Simulation summary

Within ωB97X-D3(BJ), gaseous MoCpBr2⁻ (triplet, anion of: dibromo(cyclopentadienyl)molybdenum) is found to have a zero-point energy of 2.310 eV. Within ωB97X-D3(BJ), gaseous ReO2 (name: rhenium dioxide) is found to have a zero-point energy of 0.144 eV. Within ωB97X-D3(BJ), gaseous Ru(iPrCp)⁻ (triplet, anion of: (isopropylcyclopentadienyl)ruthenium) (remark: a ground state's spin is unsure) is found to have a zero-point energy of 4.535 eV. gaseous SnCl2(NHMe2) (name: dichloro(dimethylamine)tin) was studied in ωB97X-D3(BJ), where its zero-point energy equals 2.673 eV. Within ωB97X-D3(BJ), gaseous HfCp(OMe)3⁺ (doublet, cation of: (cyclopentadienyl)trimethoxohafnium) is found to have a zero-point energy of 5.652 eV. Within ωB97X-D3(BJ), gaseous NbS⁻ (triplet, anion of: niobium monosulfide) (remark: a ground state's spin is unsure) is found to have a zero-point energy of 0.033 eV and a harmonic wavenumber of 530 cm-1. Within ωB97X-D3(BJ), gaseous BH2(NHtBu)⁺ (doublet, cation of: (tert-butylamino)borane) is found to have a zero-point energy of 4.307 eV. Within ωB97X-D3(BJ), gaseous TiCl2I (name: dichloroiodotitanium) is found to have a zero-point energy of 0.092 eV. gaseous NH2F⁺ (doublet, cation of: fluoroamine) was studied in ωB97X-D3(BJ), where its zero-point energy equals 0.720 eV. Within ωB97X-D3(BJ), gaseous Sn(tBu) (name: (tert-butyl)tin) is found to have a zero-point energy of 3.270 eV. gaseous BH2(NHMe)⁺ (doublet, cation of: (methylamino)borane) was studied in ωB97X-D3(BJ), where its zero-point energy equals 1.989 eV. gaseous MoCp(OMe) (name: (cyclopentadienyl)(methoxo)molybdenum) was studied in ωB97X-D3(BJ), where its zero-point energy equals 3.418 eV. gaseous OsF5⁺ (triplet, cation of: osmium pentafluoride) was studied in ωB97X-D3(BJ), where its zero-point energy equals 0.346 eV, its lowest harmonic wavenumber equals 170 cm-1 and its highest harmonic wavenumber equals 834 cm-1. gaseous ZrF4(OMe2)⁻ (doublet, anion of: (dimethyl ether)tetrafluorozirconium) was studied in ωB97X-D3(BJ) (remark: the ion is at best metastable), where its zero-point energy equals 2.414 eV. Within ωB97X-D3(BJ), gaseous InBr3(NCMe)⁺ (doublet, cation of: (acetonitrile)tribromoindium) is found to have a zero-point energy of 1.348 eV. Within ωB97X-D3(BJ), gaseous CoI(CO)3⁻ (doublet, anion of: tricarbonyliodocobalt) is found to have a zero-point energy of 0.653 eV, a lowest harmonic wavenumber of 37 cm-1 and a highest harmonic wavenumber of 2114 cm-1.